{"formula": "polar o-Hf0.5Zr0.5O2 with 3.12% of the cations replaced by Be and 1.56% of the O sites left vacant as compensation", "case": "(111) film at -2% biaxial strain, one quasi-random Zr16Hf15BeO63 cell, lowest unconstrained path found for polarization reversal in 32 formula units", "xc": "r²SCAN+rVV10", "volume per cation site (at the transition state) [Å³]": 32.93, "computed band gap (at the transition state) [eV]": 4.36}